r2SCAN+rVV10//rev-vdW-DF2 run on the reaction AlH3F* → AlH2F* + H* on Ru(0001) (remark: the same calculation in rev-vdW-DF2 missed its lab check) finished: E_a from the adsorbed reactant = 0.10 eV
RPBE//rev-vdW-DF2 run on elementary step CH₃OH* → CH₃* + OH* on RhAl(110) with mixed Al/Rh termination finished: E_a from the adsorbed reactant = 1.61 eV, energy of the activated complex relative to the reactant in the gas phase = 1.44 eV